With r2SCAN+rVV10//rev-vdW-DF2, we obtain for SiCl₃CH₃* decomposition to CH₃* + SiCl₃* on an Ni-terminated δ-Ni₂Si(100) slab with axes labelled so that b < a < c (remark: not checked against measurements) a surface reaction energy ΔE, each adsorbate in its own cell of -0.29 eV.